First-principles data

Cu2ZnSiTe4 (I-42m) by HSE06+D3 → calculated least direct gap 1.30 eV, calculated band gap with spin-orbit coupling 0.95 eV, density 5.95 g/cm³, energy above competing phases -7 meV/atom; vs experiment: band gap = 1.47 eV (stannite, 300 K, direct), band gap = 1.47 eV (tetragonal), density = 5.77 g/cm³ (stannite, 300 K, X-ray)